{"compound": "vacuum-separated HfO2 (101) slab containing 6 cation planes and constructed from the tetragonal structure (space group P42/nmc)", "system": "indexed on a 3.6 × 3.6 × 5.2 Å cell, bare, doped with 2 N for O and 1 O vacancy per 45 Å² cell, dopants in the outermost cation layer", "method": "PBEsol on r2SCAN+rVV10 geometries", "remark": "the same calculation in r2SCAN+rVV10 missed its lab check; the doped film is only metastable; the doped film is only metastable with the dopants in the middle", "segregation energy relative to the middle of the film (negative if favorable) [eV per N]": -0.281}
{"compound": "substrate-free ZrO2 film 6 cation layers thick, cut parallel to the (-111) plane of the monoclinic P21/c crystal", "system": "bare, doped with 2 N for O and 1 O vacancy per 44 Å² cell, dopants in the second cation layer", "method": "one-shot HSE06 on r2SCAN+rVV10 orbitals and geometries", "remark": "the same calculation in r2SCAN+rVV10 missed its lab check", "segregation energy relative to the middle of the film (negative if favorable) [eV per N]": -0.132}
{"compound": "isolated slab with 6 metal-atom layers built from bulk ferroelectric Pca21 Hf0.5Zr0.5O2 in the (100) orientation", "system": "polar axis c, Hf and Zr in alternate planes, 1×2 cell, bare, doped with 2 N for O and 1 O vacancy per 51 Å² cell, dopants in the second cation layer at the face with the lower vacuum level before doping", "method": "r2SCAN+rVV10", "remark": "this method missed its lab check; the doped film is only metastable with the dopants in the middle", "segregation energy relative to the middle of the film (negative if favorable) [eV per N]": -0.199}